When substitutional titanium on the bismuth site (next to 3 Bi) in sulphotsumoite (Bi3Te2S) (1 in every 18 substituted) is calculated with r2SCAN+D3(BJ)-ATM (remark: doubtful: it includes the strain energy of another functional's geometry), the substitution energy is 1.2 eV.
When substitutional selenium on the antimony site (site 4 of 5) in In7PAsSb5 (P1, no. 1) (1 in every 10 substituted) is calculated with SevenNet-0 (machine-learned potential), the substitution energy is -0.8 eV.
When substitutional cobalt on the titanium site in A15 Ti3Ir (1 in every 24 substituted) is calculated with DFT-r2SCAN, the substitution energy is 0.1 eV.
We ran PET-OMAD-S (machine-learned potential) on substitutional lead on the gallium site (site 1 of 3) in Sr2PtPd3Ga4 (P-4m2, no. 115) (1 in every 16 substituted) and found that its substitution energy is 0.8 eV.
When Sb substituting for Pb (9-fold site) in Th5Pb4 (P63/mcm) (1 in 16) is calculated with PET-OMat-S (machine-learned potential), the substitution energy is -1.1 eV.
When Si substituting for P in a sheet of GeP (1 in 24) is calculated with r2SCAN+SOC (remark: doubtful: it includes the strain energy of another functional's geometry), the substitution energy is 1.6 eV.
We ran GAM on substitutional yttrium on the calcium site in pyrochlore calcium pyroniobate (1 in every 8 substituted) (remark: doubtful: it includes the strain energy of another functional's geometry) and found that its substitution energy is -0.8 eV.
We ran vdW-DF2 on Pt substituting for Al (site 4 of 7) in MoAl4 (Cm) (1 in 24) (remark: doubtful: this method may have relaxed the cell to another structure than the given one) and found that its substitution energy is -1.1 eV.
When substitutional yttrium on the niobium site in ferroelectric lithium niobate (R3c, no. 161) (1 in every 8 substituted) is calculated with DFT-HSE06 (remark: doubtful: it includes the strain energy of another functional's geometry), the substitution energy is 3.9 eV.
We ran DFT-r2SCAN on Ga substituting for Zn (site 1 of 2) in MgZn4Te5 (I-4m2) (1 in 12) and found that its substitution energy is 1.4 eV.
We ran DFT-HSE06 on substitutional silicon on the arsenic site in BaPt2As2 (I4/mmm, no. 139) (1 in every 10 substituted) (remark: doubtful: it includes the strain energy of another functional's geometry) and found that its substitution energy is -0.1 eV.
When Sb substituting for Fe in cubic BaFeO3 (Pm-3m) (1 in 7) is calculated with DFT-HSE06 (remark: doubtful: it includes the strain energy of another functional's geometry), the substitution energy is -2.2 eV.
When Te substituting for Se (site 2 of 2) in RbSe (P31m) (1 in 18) is calculated with DFT-PBEsol, the substitution energy is 0.3 eV.
When substitutional niobium on the titanium site (site 1 of 5) in titanium aluminide (TiAl) (P3m1, no. 156) (1 in every 20 substituted) is calculated with DFT-PBEsol, the substitution energy is 0.3 eV.
When substitutional lead on the niobium site in niobium monoxide (NbO) (Pm-3m, no. 221) (1 in every 12 substituted) is calculated with r2SCAN+SOC, the substitution energy is 4.4 eV.
When substitutional germanium on the arsenic site (site 3 of 4) in In3Al3N2As4 (P3m1, no. 156) (1 in every 12 substituted) is calculated with DFT-r2SCAN, the substitution energy is 2.1 eV.
We ran DFT-PBEsol on substitutional nickel on the copper site (site 3 of 3) in Sr2Cu4AlGe3 (C222, no. 21) (1 in every 12 substituted) and found that its substitution energy is -0.4 eV.
When substitutional niobium on the tantalum site (site 2 of 2) in Ta3Ti2VC6 (P-1, no. 2) (1 in every 6 substituted) is calculated with DFT-PBEsol, the substitution energy is 0.2 eV.
When Fe substituting for Ni in Sc2Ni (Fd-3m) (1 in 8) is calculated with DFT-HSE06 (remark: doubtful: it includes the strain energy of another functional's geometry), the substitution energy is 2.6 eV.
When substitutional gallium on the gold site in Ba4SrAu (P21/m, no. 11) (1 in every 4 substituted) is calculated with r2SCAN+D3(BJ)-ATM (remark: doubtful: the cells may be in different spin or electronic states, so their differences needn't come from the stated change), the substitution energy is 0.1 eV.
We ran DFT-HSE06 on substitutional boron on the carbon site in Si11C (P3m1, no. 156) (1 in every 4 substituted) (remark: doubtful: it includes the strain energy of another functional's geometry) and found that its substitution energy is -1.0 eV.
We ran DFT-HSE06 on substitutional molybdenum on the aluminum site in WAlO4 (C2/m, no. 12) (1 in every 8 substituted) (remark: doubtful: the cells may differ in a second way, such as a distortion that only some of them made, so their differences needn't come from the stated change) and found that its substitution energy is 4.4 eV.
When substitutional platinum on the titanium site in ordered Zr0.5Ti0.5Se2 (P2/m, no. 10) (1 in every 4 substituted) is calculated with DFT-HSE06 (remark: doubtful: it includes the strain energy of another functional's geometry), the substitution energy is 2.9 eV.
We ran DFT-HSE06 on substitutional germanium on the arsenic site (site 4 of 4) in InGa6As7 (I-4m2, no. 119) (1 in every 35 substituted) (remark: doubtful: it includes the strain energy of another functional's geometry) and found that its substitution energy is 1.7 eV.